Simulation summary

Formula, Case, Functional, Remark, ⁷¹Ga C_Q [MHz]
amorphous InGaZnO4 generated with a cooling rate of 270 K/ps, "Ga atom (bonded to 4 O; 3.45 Å from the defect) at an O vacancy holding two H (charge +2; as one H on metal and a hydroxyl; the missing O was bonded to 2 Ga and 1 Zn; nearest metals Ga at 1.8 Å, Zn at 1.9 Å, Ga at 2.4 Å, In at 2.8 Å and Zn at 3.6 Å)", HSE06 on r2SCAN geometries, such values missed their lab check; a learned potential made the glass; includes a lasting rearrangement of the glass, -24.2